Calculated properties

## magnesium copper germanide (MgCuGe) (P4/nmm, No. 129)
r2SCAN, from the optical spectrum results
intraband plasma energy ħω_p: 5.99 eV

## NaCN phase III, gap: HSE06, wavelength: 589, thickness: 500
r2SCAN with independent particles and HSE06's gap, where absorption reaches 1 per μm results
remark: by direct transitions alone, 0.25 eV above the indirect gap
E(α = 1 μm⁻¹): 7.10 eV

## Li8BaZn (P-6)
GGA-PBEsol results
magnetic moment: 0.00 μ_B/atom

## Ra₂ZnTeO₆ (Fm3̄m, No. 225)
r2SCAN, of the electrons alone, at long wavelengths results
index of refraction (n): 2.119
birefringence Δn: 0.000